Simulation summary

r²SCAN predicts that an In atom (bonded to 4 O and 1 H; to 6 O without the defect; 2.01 Å from the defect) at an O vacancy holding two H (charge 0; as two H on metals; the missing O was bonded to 3 In and 1 Zn; nearest metals Zn at 1.9 Å, In at 2.2 Å, In at 2.2 Å, In at 2.3 Å and Zn at 3.0 Å) in amorphous-phase InGaZnO4 (remark: such values missed their lab check, which had only other elements; a learned potential made the glass) has a quadrupole coupling C_Q of ¹¹⁵In of 240 MHz and a field-gradient asymmetry η of 0.76.